We ran PBEsol on MnNbP2 in P-3m1 and found that its heat of formation is -0.8 eV per atom.
We ran PBEsol on LaMnSi in P4/nmm (no spin) and found that its volume per atom is 20 Å³ per atom.
When γ′-Ni$_3$Al in No. 221 is calculated with PBE, the net magnetization is 0.2 μB/atom. Experimentally, Ni3Al (Pm-3m) has a saturation moment per atom of 0.0575 μB (L12).
We ran PBE on BaTi3O6 in P4/mmm (remark: doubtful) and found that its mean density of states in a window of roughly ±0.2 eV centred on E$_F$ is 0.514 states/eV per atom, its spin polarization P close to the Fermi level is 72.46 % and its highest spin magnetic moment among all atomic sites is 1.440 μ_B.
We ran PBEsol on GdRu2Ge2 in I4/mmm (on the lattice of GdFe2Ge2) (remark: doubtful) and found that its spin polarization P close to the Fermi level is -7.08 %.
When RbAgI2 in P-3m1 (on the lattice of RbAgBr2) is calculated with HSE06+D3(BJ), the computed bandgap is 3.5 eV.
We ran PET-MAD-S 1.6+D3(BJ) (machine-learned potential) on Sr2H2ClBr in P4mm (+0.8% uniaxial strain along [100]) and found that its volume per atom is 20 Å³ per atom.
When Mn5NiO8 in P1 is calculated with PBE+U, the highest spin magnetic moment among all atomic sites is 4.550 μ_B.
We ran PBE+D3(BJ) on AlBNP in P-6m2 (-0.75% biaxial strain in the (0001) plane) and found that its strain energy per atom is 3.074 meV per atom and its mean in-plane normal stress in the tension-positive convention is -4.675 GPa.
We ran HSE06 on Be$_3$CaO$_4$ (beryllium calcium oxide) in No. 121 and found that its computed lowest direct band-gap energy E$_{dir}$ is 6.799 eV.
We ran r2SCAN on SrCl$_2$ (strontium chloride) in No. 136 (remark: doubtful: two programs disagree under PBEsol) and found that its ρ$_{calc}$ is 2.612 g/cm^3 and its a is 6.708 Å. Measurements on SrCl2 (cubic, Fm-3m) find a density of 3.052 g/cm³ (298 K).
We ran PBE+D3(BJ) on ordered MoS$_{1.5}$Se$_{0.5}$ in No. 25 (biaxially strained by +3.6% in the (010) plane, cell otherwise fixed) (remark: doubtful: the gap is so narrow that the bands may be inverted) and found that its harmonic mean of the directional hole effective masses is 0.661 m0.
We ran SevenNet-l3i5+D3(BJ) (machine-learned potential) on NaBiTi$_2$O$_6$ (sodium bismuth titanium oxide) in No. 99 ((001) in-plane biaxial strain of +0.5%) and found that its volume per atom is 12 Å³ per atom.
When Ir2PtNiSi4 in Pm is calculated with AM05, the mean density of states in a window of roughly ±0.2 eV centred on E$_F$ is 0.230 states/eV per atom.
When ordered Sn$_{0.5}$Ge$_{0.5}$O$_2$ in No. 65 (+1.5% axial strain in the [100] direction) is calculated with CHGNet 0.3.0 (machine-learned potential), the volume per atom is 11 Å³ per atom.
We ran PBEsol on SrCd$_2$O$_3$ (strontium cadmium oxide) in No. 65 (in the unit cell of SrMn$_2$O$_3$) and found that its mean density of states in a window of roughly ±0.2 eV centred on E$_F$ is 0.239 states/eV per atom.